{"formula": "a-Sb50Se50", "xc": "r2SCAN+rVV10", "remark": "a learned potential made the glass", "dens. [g/cm³]": 5.417, "Young's modulus [GPa]": 21.7, "⟨CN⟩": 2.64, "avg. bond length [Å]": 2.701, "formation energy per atom [eV atom⁻¹]": -0.127}
{"formula": "amorphous TiO2-doped HfO2 (21 mol% TiO2)", "xc": "r2SCAN with HSE06's shift", "remark": "a learned potential made the glass", "calculated optical band gap (Tauc) [eV]": 4.37, "refractive index n at λ = 633 nm": 2.150}
{"formula": "a-Se51Sb43S6", "xc": "r2SCAN with HSE06's shift", "remark": "a learned potential made the glass; this method failed a lab check: Tauc gap, between like materials", "calculated optical band gap (Tauc) [eV]": 1.18}
{"formula": "a-SnO2-ZnO-Ga2O3 (molar ratio 62.4:30.1:7.5)", "xc": "r2SCAN+rVV10", "remark": "a learned potential made the glass", "dens. [g/cm³]": 6.149, "Young's modulus [GPa]": 121, "⟨CN_cation⟩": 5.27, "avg. bond length [Å]": 2.028, "formation energy per atom [eV atom⁻¹]": -1.75}
{"formula": "amorphous Ge15Te55S30", "xc": "r2SCAN with HSE06's shift", "remark": "a learned potential made the glass", "refractive index n at λ = 1550 nm": 3.736}
{"formula": "amorphous Si52B37Mg11 oxide", "xc": "r2SCAN", "remark": "a learned potential made the glass", "total dielectric constant (electronic + ionic)": 4.08}
{"formula": "a-SiO2-BaO-B2O3 (molar ratio 59.6:34:6.4)", "xc": "r2SCAN", "remark": "a learned potential made the glass", "total dielectric constant (electronic + ionic)": 8.02}
{"formula": "amorphous Si54Al46 oxynitride with 11% N", "xc": "r2SCAN with HSE06's shift", "remark": "a learned potential made the glass", "calculated optical band gap (Tauc) [eV]": 6.01, "refractive index n at λ = 633 nm": 1.615}
{"formula": "amorphous Ge45Sb8Se28S19", "xc": "r2SCAN with HSE06's shift", "remark": "a learned potential made the glass; this method failed a lab check: Tauc gap, between like materials", "calculated optical band gap (Tauc) [eV]": 0.699}
{"formula": "a-Y2O3-Ta2O5-Al2O3 (molar ratio 63:27:10)", "xc": "r2SCAN+rVV10", "remark": "a learned potential made the glass", "dens. [g/cm³]": 6.124, "Young's modulus [GPa]": 116, "⟨CN_cation⟩": 6.19, "avg. bond length [Å]": 2.191, "formation energy per atom [eV atom⁻¹]": -3.59}
{"formula": "a-SnO2-Ga2O3-In2O3-ZnO (molar ratio 66.3:13.5:9.2:11)", "xc": "r2SCAN", "remark": "a learned potential made the glass", "total dielectric constant (electronic + ionic)": 16.0}
{"formula": "amorphous Zr36Ti27Hf22La15 oxide", "xc": "r2SCAN", "remark": "a learned potential made the glass", "total dielectric constant (electronic + ionic)": 22.5}